Calculated properties

(100) Au5Pd4 surface (I4/mmm, no. 139), 8.5 Å film by DFT-HSE06 => electronic density of states near the Fermi level (within about 0.2 eV) 0.390 states/eV per atom
AcCuTeO6 (P312), neutral Ac interstitial, 27-atom cell by PBEsol+U => total spin moment per cell 3 μ_B, largest on-site spin moment 0.681 μ_B
(010) ordered AgTe0.5S1.5 surface (Cc, no. 9), 11.4 Å film by r2SCAN+D3(BJ)-ATM+SOC (remark: doubtful: it includes the strain energy of another functional's geometry) => surface energy per unit area 0.38 J/m^2
ordered NbPtS3Te0.5Se0.5 (Cm, no. 8) by BEEF-vdW => electronic density of states near the Fermi level (within about 0.4 eV) 0.428 states/eV per atom, ΔH_mix relative to NbPtS3Se (Pm) and NbPtS3Te (Pm) -3.908 meV atom⁻¹
BeZnSi2As4 (I-4) by GAM => formation energy from the elements 0.02 eV atom⁻¹
Ca4GeS5 (I4), (100) surface, 13.3 Å film by DFT-r2SCAN => average nearest-neighbour interatomic distance 2.658 Å, extent of the slab's atomic coordinates along the surface normal 12.62 Å, closest atom–atom distance 2.327 Å
W3Cr (Fm-3m) by SevenNet-l3i5 (machine-learned potential) => bulk modulus K 313 GPa
ordered Hf0.5Ti0.5VO4 (Pm, no. 6) by DFT-r2SCAN => largest on-site spin moment 1.049 μ_B, ΔH_mix relative to TiVO4 (Pmc21) and HfVO4 (Pmc21) -0.656 meV atom⁻¹